DFT results

[GGA-PBEsol] TaTiSi2 (R-3m), (11-20) surface, 5.4 Å film: density of states within about 0.2 eV of the Fermi level = 0.932 states/eV per atom
[BEEF-vdW] Zr6ZnSb2 (P-62m): density of states within about 0.2 eV of the Fermi level = 0.644 states/eV per atom
[GGA-PBEsol] Cu2Sc2Zn(100) surface (#127), 3.5 Å slab: density of states within about 0.2 eV of the Fermi level = 0.833 states/eV per atom
[r²SCAN] As2PdZr, slab model of the (100) surface, around 8 Å in thickness, indices relative to the ordered structure's axes, outermost Pd exchanged for Zn: density of states within about 0.2 eV of the Fermi level = 0.487 states/eV per atom
[DFT-LDA] OSc6Zr2(100) surface (#12), 5.8 Å slab: density of states within about 0.2 eV of the Fermi level = 1.297 states/eV per atom
[r²SCAN] TaVW4(110) surface (#123), 4.4 Å slab: density of states within about 0.2 eV of the Fermi level = 1.226 states/eV per atom
[BEEF-vdW] RuPdGa2 (Fm-3m), (110) surface, 10.7 Å film (remark: doubtful): density of states within about 0.2 eV of the Fermi level = 0.428 states/eV per atom
[mBEEF] AgAuBaMg2(100) surface (#107), 4.5 Å slab (remark: doubtful): density of states within about 0.2 eV of the Fermi level = 0.484 states/eV per atom